Simulation summary

Calculations on a neutral vacant Ca site (VCa) in tr3-CaSi2 (48-atom cell, Si-rich) with PBE+D3(BJ) (remark: doubtful: it includes the strain energy of another functional's geometry) yield a formation energy of 1.59 eV.
With LDA, we obtain for a neutral Li vacancy (6-fold site) in Li4NI (space group R-3m) (24-atom cell, from the pure elements) a formation energy of 1.54 eV.
With PET-MAD-S 1.6 (machine-learned potential), we obtain for a neutral vacant Ta site (VTa) in Ta3ZrC4 (space group Pm-3m, cubic) (32-atom cell, from the pure elements) a formation energy of 4.96 eV.
With revPBE, we obtain for a neutral vacant Cd site (VCd) (site 2 of 2) in Zn2CdO3 (space group P3m1, trigonal) (36-atom cell, from the pure elements) (remark: doubtful: it includes the strain energy of another functional's geometry) a formation energy of 4.36 eV.
With BLYP, we obtain for neutral Mg on the Si site (MgSi) in MgSiO3 (space group C2/m, monoclinic) (30-atom cell, from the pure elements) (remark: doubtful: it includes the strain energy of another functional's geometry) a formation energy of 3.14 eV.
Calculations on a neutral Au vacancy in Au3Cd (space group Pm-3m) (32-atom cell, Cd-rich) with MACE-MPA-0 (machine-learned potential) yield a formation energy of 0.25 eV.
Calculations on a neutral Sc-on-Al antisite in ScAlN2 (space group P3m1) (36-atom cell, from the pure elements) with PBEsol yield a formation energy of -1.01 eV.
Calculations on a neutral Zn-on-Cd antisite in Cd2ZnTe3 (space group I-4m2) (30-atom cell, from the pure elements) with PET-OMAD-S (machine-learned potential) yield a formation energy of -0.02 eV.
With PBEsol, we obtain for a neutral vacant Te site (VTe) in a sheet of Al2TeSe (36-atom cell, from the pure elements) a formation energy of 1.86 eV.
With PBEsol, we obtain for a neutral Al vacancy (5-fold site) in SrAl4 (space group I4/mmm) (45-atom cell, Al-rich) (remark: doubtful) a formation energy of 0.86 eV.
With PBEsol, we obtain for a neutral vacant Zr site (VZr) in ZrHfN2 (space group P-6m2, hexagonal) (36-atom cell, from the pure elements) a formation energy of 4.36 eV.
Calculations on a neutral Nb-on-Ta antisite in Ta2NbC3 (space group I4/mmm) (30-atom cell, from the pure elements) with PBE yield a formation energy of 0.05 eV.